First-principles data

Task: estimate the the study of a defect in DD-RSH-CAM (with r2SCAN's lattice and size correction) result for an interstitial H atom (H_i) in Zn2GeO4 (P4_122, No. 91).
Answer: DD-RSH-CAM donor level of Hi below the conduction band minimum 0.28 eV, defect acceptor level above the VBM (DD-RSH-CAM) 5.07 eV, depth of the deepest CTL from the closest band edge (DD-RSH-CAM functional) 0.28 eV and E_f(H_i⁺) at the VBM (DD-RSH-CAM, relative to H2 gas) -2.60 eV

Task: estimate the the study of a defect in DD-RSH-CAM (on r2SCAN's structures) result for interstitial H in Na3Sr2TaO6 (Fddd).
Answer: DD-RSH-CAM donor level of Hi below the conduction band minimum 1.98 eV, defect acceptor level above the VBM (DD-RSH-CAM) 5.23 eV and depth of the deepest CTL from the closest band edge (DD-RSH-CAM functional) 1.98 eV

Q: What does the study of a defect in DD-RSH-CAM (with r2SCAN's lattice and size correction) give for an interstitial H atom (H_i) in Na5SiO3N (P2_1/m, No. 11)?
A: The DD-RSH-CAM donor level of Hi below the conduction band minimum is 1.00 eV, the defect acceptor level above the VBM (DD-RSH-CAM) is 3.55 eV, the depth of the deepest CTL from the closest band edge (DD-RSH-CAM functional) is 1.00 eV and the E_f(H_i⁺) at the VBM (DD-RSH-CAM, relative to H2 gas) is -2.71 eV.

Task: estimate the the study of a defect in DD-RSH-CAM (with r2SCAN's lattice and size correction) result for an interstitial H atom (H_i) in AlZn2O3F (P4_1, No. 76).
Answer: DD-RSH-CAM donor level of Hi below the conduction band minimum 1.17 eV, defect acceptor level above the VBM (DD-RSH-CAM) 5.00 eV, depth of the deepest CTL from the closest band edge (DD-RSH-CAM functional) 1.17 eV and E_f(H_i⁺) at the VBM (DD-RSH-CAM, relative to H2 gas) -2.81 eV

Task: estimate the the study of a defect in DD-RSH-CAM (with r2SCAN+rVV10's lattice and size correction) result for an interstitial H atom (H_i) in ZnMg2O3 (Immm, No. 71).
Answer: DD-RSH-CAM donor level of Hi below the conduction band minimum 1.07 eV, defect acceptor level above the VBM (DD-RSH-CAM) 5.51 eV, depth of the deepest CTL from the closest band edge (DD-RSH-CAM functional) 1.07 eV and E_f(H_i⁺) at the VBM (DD-RSH-CAM, relative to H2 gas) -2.00 eV